trigonal Cs2HoS4Tb (space group P-3m1, #164) by r2SCAN+rVV10 shifted to the HSE06 gap (remark: 4f levels left out) => direct-transition absorption onset at α = 1 × 10⁴ cm⁻¹ 3.72 eV, computed E_onset − Eg 0.66 eV, direct-transition absorption onset at α = 10 × 10⁴ cm⁻¹ 3.87 eV, direct optical absorption coefficient α at λ = 589 nm 0.00 per μm, ideal PCE at 0.5 μm absorber thickness (direct transitions only) 0.4 %
triclinic C24H32N4O6 (space group P-1, #2) by r2SCAN+rVV10 shifted to the HSE06 gap => direct-transition absorption onset at α = 1 × 10⁴ cm⁻¹ 4.95 eV, computed E_onset − Eg 0.63 eV, direct-transition absorption onset at α = 10 × 10⁴ cm⁻¹ 5.05 eV, direct optical absorption coefficient α at λ = 589 nm 0.00 per μm, ideal PCE at 0.5 μm absorber thickness (direct transitions only) 0.0 %